DFT results

[LDA] SrY₂Al₉ (R3̄m), neutral vacancy on the Al sublattice (VAl) (site 1 of 3), 48-atom cell: density of states within about 0.4 eV of the Fermi level = 0.457 states/eV per atom
[LDA] RhHg₂ (P4/mmm): density of states within about 0.4 eV of the Fermi level = 0.420 states/eV per atom
[PBEsol] InAlSeS (Cm): density of states within about 0.4 eV of the Fermi level = 0.088 states/eV per atom
[HSE06] ordered Hf₀.₃₇₅Zr₀.₆₂₅N (P3m1): density of states within about 0.4 eV of the Fermi level = 0.200 states/eV per atom
[LDA] W₂Ru₅Co (Amm2): density of states within about 0.4 eV of the Fermi level = 0.932 states/eV per atom
[HSE06] PtCu3Al (R3m): density of states within about 0.4 eV of the Fermi level = 0.317 states/eV per atom
[r²SCAN] ScIr6Si4 (P-6m2): density of states within about 0.4 eV of the Fermi level = 0.319 states/eV per atom
[AM05] Mg₄Rh₃Ni (R3̄m), Mg-site Sn (SnMg) (next to 3 Ni and 5 Rh), 1 in 16: density of states within about 0.4 eV of the Fermi level = 0.529 states/eV per atom
[rev-vdW-DF2] Zr₆PdSn₂ (P31m), neutral interstitial Sn (Snᵢ), 27-atom cell: density of states within about 0.4 eV of the Fermi level = 0.842 states/eV per atom
[HSE06] Zr₂Cu₂GeSiSb₂ (P4̄m2), neutral vacancy on the Si sublattice (VSi), 32-atom cell: density of states within about 0.4 eV of the Fermi level = 0.201 states/eV per atom
[HSE06] Au₅Ag (P6̄m2): density of states within about 0.4 eV of the Fermi level = 0.246 states/eV per atom
[r²SCAN] Ir₂NiGa (Fm3̄m), Ir-site Pt (PtIr), 1 in 16: density of states within about 0.4 eV of the Fermi level = 0.668 states/eV per atom, spin polarisation near the Fermi level = -56.14 %, net spin moment of the cell = 14.78 μB, largest spin moment on one atom = 1.064 μB